crystal; symmetry; system; method; remark; result
orthorhombic TiCrLiO4; Imma; -; r2SCAN+U; -; heat of formation -2.80 eV atom⁻¹
Ca2AsBr; R-3m; -; r2SCAN+rVV10; -; "G-modulus 23 GPa; elastic modulus 58 GPa"
Na2H4TeO6; C2/c; -; r2SCAN+rVV10; -; "density ρ 3.48 g/cm³; energy relative to competing phases -29 meV/atom; cohesive energy (E_coh) 3.79 eV atom⁻¹"
rhombohedral LaCsSe2; R-3m; -; r²SCAN; -; "G-modulus 19 GPa; elastic modulus 48 GPa"
monoclinic ZnNa4TeO6; C2; -; r²SCAN; -; volume per atom 11.5 Å3/atom
TaMn3Pd12; P4/mmm; (114) surface; r²SCAN; -; surface energy σ 1.64 J m⁻²
Sr3LaNb3O12; R3; -; r2SCAN+rVV10; -; heat of formation -3.34 eV atom⁻¹
monoclinic W2BiAgO8; C2/m; -; an independent-particle absorption spectrum (r2SCAN, shifted to HSE06's gap); -; "theoretical blueshift of the optical absorption onset from the electronic band gap 0.15 eV; birefringence at a wavelength of 589 nm 0.124; index of refraction n for 589 nm light 2.29"
tetragonal Co2UGe2; I4/mmm; -; r²SCAN; -; "G-modulus 70 GPa; elastic modulus 180 GPa"
GaHf4N3; P63/mmc; -; phonons alone in r2SCAN, at 300 K; -; r2SCAN electron mean free path at 300 K 6.9 nm
Cu2MgGeTe4; I-42m; (112) surface; r2SCAN+rVV10; may be polar; surface energy σ 0.51 J m⁻²
berthierite (FeSb2S4); -; -; r²SCAN; -; theoretical E_gap 0.63 eV